{"formula": "two-atom system of uncharged Be and S in free space", "case": "most stable electronic state found", "xc": "scalar-relativistic r2SCAN", "HOMO energy at 0.07 Å [eV]": -1.88, "HOMO energy at 0.1 Å [eV]": -2.31, "HOMO energy at 0.125 Å [eV]": -2.60, "HOMO energy at 0.15 Å [eV]": -2.55, "HOMO energy at 0.2 Å [eV]": -3.28, "HOMO energy at 0.25 Å [eV]": -8.05}
{"formula": "an isolated pair of neutral Cu and Ir atoms", "case": "lowest electronic state found", "xc": "scalar-relativistic r2SCAN", "HOMO energy at 1.4 Å [eV]": -4.53, "HOMO energy at 1.5 Å [eV]": -4.57, "HOMO energy at 1.6 Å [eV]": -4.44, "HOMO energy at 1.8 Å [eV]": -4.44, "HOMO energy at 2 Å [eV]": -4.48, "HOMO energy at 2.2 Å [eV]": -4.51}
{"formula": "two-atom system of uncharged Ge and Ba in free space", "case": "most stable electronic state found", "xc": "scalar-relativistic r2SCAN", "HOMO energy at 0.3 Å [eV]": -2.56, "HOMO energy at 0.35 Å [eV]": -2.66, "HOMO energy at 0.4 Å [eV]": -3.00, "HOMO energy at 0.45 Å [eV]": -3.99, "HOMO energy at 0.5 Å [eV]": -3.02, "HOMO energy at 0.6 Å [eV]": -3.65}
{"formula": "two-atom system of uncharged Mg and Cu in free space", "case": "most stable electronic state found", "xc": "scalar-relativistic r2SCAN", "HOMO energy at 0.15 Å [eV]": -2.88, "HOMO energy at 0.2 Å [eV]": -3.15, "HOMO energy at 0.25 Å [eV]": -2.69, "HOMO energy at 0.3 Å [eV]": -2.22, "HOMO energy at 0.35 Å [eV]": -2.23, "HOMO energy at 0.4 Å [eV]": -2.58}
{"formula": "two-atom system of uncharged Zn and Hf in free space", "case": "most stable electronic state found", "xc": "scalar-relativistic r2SCAN", "HOMO energy at 0.8 Å [eV]": -4.60, "HOMO energy at 0.9 Å [eV]": -4.06, "HOMO energy at 1 Å [eV]": -3.70, "HOMO energy at 1.1 Å [eV]": -3.43, "HOMO energy at 1.2 Å [eV]": -4.23, "HOMO energy at 1.3 Å [eV]": -4.26}
{"formula": "an isolated pair of neutral H and Cl atoms", "case": "lowest electronic state found", "xc": "scalar-relativistic r2SCAN", "HOMO energy at 0.25 Å [eV]": -10.12, "HOMO energy at 0.3 Å [eV]": -9.91, "HOMO energy at 0.35 Å [eV]": -9.65, "HOMO energy at 0.4 Å [eV]": -9.41, "HOMO energy at 0.45 Å [eV]": -9.22, "HOMO energy at 0.5 Å [eV]": -9.08}
{"formula": "two-atom system of uncharged O and Nb in free space", "case": "most stable electronic state found", "xc": "scalar-relativistic r2SCAN", "HOMO energy at 1 Å [eV]": -3.29, "HOMO energy at 1.1 Å [eV]": -3.57, "HOMO energy at 1.2 Å [eV]": -3.58, "HOMO energy at 1.3 Å [eV]": -3.69, "HOMO energy at 1.4 Å [eV]": -3.88}
{"formula": "two-atom system of uncharged Be and B in free space", "case": "most stable electronic state found", "xc": "scalar-relativistic r2SCAN", "HOMO energy at 0.25 Å [eV]": -9.04, "HOMO energy at 0.3 Å [eV]": -9.02, "HOMO energy at 0.35 Å [eV]": -8.97, "HOMO energy at 0.4 Å [eV]": -8.87, "HOMO energy at 0.45 Å [eV]": -8.74, "HOMO energy at 0.5 Å [eV]": -8.57}